DFT results

When a neutral La vacancy in BaLaAl2Ge2 (P-3m1) (54-atom cell) is calculated with hybrid DFT (HSE06), the density of states within about 0.4 eV of the Fermi level is 0.381 states/eV per atom. We ran HISS on La4RhAg3 (Pmm2) and found that its density of states within about 0.4 eV of the Fermi level is 0.672 states/eV per atom.